First-principles data

rhombohedral InGeSe (R-3m) / HSE06 / N_v*K* for holes (HSE06): 2.6 / smallest eigenvalue of the HSE06 hole effective mass tensor: 0.09 m₀ / largest eigenvalue of the HSE06 hole effective mass tensor: 1.11 m₀ / minimum vertical separation between the two highest valence bands near the VBM (HSE06): 0.32 eV / assured N_v*K* for holes (HSE06): 2.6 / assured valence-band density of states effective mass at the HSE06 level: 0.42 m₀
BiGa2S4 (P4/nnc) / HSE06 / N_v*K* for holes (HSE06): 2.0 / smallest eigenvalue of the HSE06 hole effective mass tensor: 1.87 m₀ / largest eigenvalue of the HSE06 hole effective mass tensor: 5.81 m₀ / minimum vertical separation between the two highest valence bands near the VBM (HSE06): 0.00 eV / assured N_v*K* for holes (HSE06): 1.9 / assured valence-band density of states effective mass at the HSE06 level: 3.68 m₀
monoclinic ZrSeS2 (P21/m) / HSE06 / N_v*K* for holes (HSE06): 2.6 / smallest eigenvalue of the HSE06 hole effective mass tensor: 0.20 m₀ / largest eigenvalue of the HSE06 hole effective mass tensor: 5.64 m₀ / minimum vertical separation between the two highest valence bands near the VBM (HSE06): 0.36 eV / assured N_v*K* for holes (HSE06): 2.6 / assured valence-band density of states effective mass at the HSE06 level: 0.91 m₀
Ti8O13 (R-3) / HSE06 / N_v*K* for holes (HSE06): 0.9 / smallest eigenvalue of the HSE06 hole effective mass tensor: 0.63 m₀ / largest eigenvalue of the HSE06 hole effective mass tensor: 0.98 m₀ / minimum vertical separation between the two highest valence bands near the VBM (HSE06): 0.32 eV / assured N_v*K* for holes (HSE06): 0.9 / assured valence-band density of states effective mass at the HSE06 level: 0.77 m₀
rhombohedral ZnAlSbTe (R3m) / HSE06 / N_v*K* for holes (HSE06): 1.1 / smallest eigenvalue of the HSE06 hole effective mass tensor: 0.30 m₀ / largest eigenvalue of the HSE06 hole effective mass tensor: 0.81 m₀ / minimum vertical separation between the two highest valence bands near the VBM (HSE06): 0.06 eV / assured N_v*K* for holes (HSE06): 1.1 / assured valence-band density of states effective mass at the HSE06 level: 0.40 m₀
tetragonal NaGaTe2 (sodium gallium telluride) (I4/mcm) / HSE06 / N_v*K* for holes (HSE06): 4.2 / smallest eigenvalue of the HSE06 hole effective mass tensor: 0.48 m₀ / largest eigenvalue of the HSE06 hole effective mass tensor: 0.74 m₀ / minimum vertical separation between the two highest valence bands near the VBM (HSE06): 0.17 eV / assured N_v*K* for holes (HSE06): 4.2 / assured valence-band density of states effective mass at the HSE06 level: 1.42 m₀
Ag2TeO3 (P21/c) / HSE06 / N_v*K* for holes (HSE06): 0.9 / smallest eigenvalue of the HSE06 hole effective mass tensor: 1.97 m₀ / largest eigenvalue of the HSE06 hole effective mass tensor: 5.13 m₀ / minimum vertical separation between the two highest valence bands near the VBM (HSE06): 0.03 eV / assured N_v*K* for holes (HSE06): 0.9 / assured valence-band density of states effective mass at the HSE06 level: 2.77 m₀
chalcopyrite ZnSnP2 (I-42d) / HSE06 / N_v*K* for holes (HSE06): 1.9 / smallest eigenvalue of the HSE06 hole effective mass tensor: 0.46 m₀ / largest eigenvalue of the HSE06 hole effective mass tensor: 0.50 m₀ / minimum vertical separation between the two highest valence bands near the VBM (HSE06): 0.01 eV / assured N_v*K* for holes (HSE06): 1.9 / assured valence-band density of states effective mass at the HSE06 level: 0.73 m₀
rhombohedral Cd4ZnS5 (cadmium zinc sulfide) (R3m) / HSE06 / N_v*K* for holes (HSE06): 1.1 / smallest eigenvalue of the HSE06 hole effective mass tensor: 0.83 m₀ / largest eigenvalue of the HSE06 hole effective mass tensor: 3.77 m₀ / minimum vertical separation between the two highest valence bands near the VBM (HSE06): 0.04 eV / assured N_v*K* for holes (HSE06): 1.1 / assured valence-band density of states effective mass at the HSE06 level: 1.20 m₀
hexagonal BaZn(BO3)F (P-6), carriers: both / HSE06 / N_v*K* for holes (HSE06): 1.5 / assured N_v*K* for holes (HSE06): 1.5 / minimum vertical separation between the two highest valence bands near the VBM (HSE06): 0.61 eV
monoclinic SrCoRuO5 (strontium cobalt ruthenium oxide) (C2/c) / HSE06 (remark: without spin-orbit coupling) / N_v*K* for holes (HSE06): 2.4 / smallest eigenvalue of the HSE06 hole effective mass tensor: 0.76 m₀ / largest eigenvalue of the HSE06 hole effective mass tensor: 44.67 m₀ / minimum vertical separation between the two highest valence bands near the VBM (HSE06): 0.15 eV / assured N_v*K* for holes (HSE06): 1.3 / assured valence-band density of states effective mass at the HSE06 level: 2.26 m₀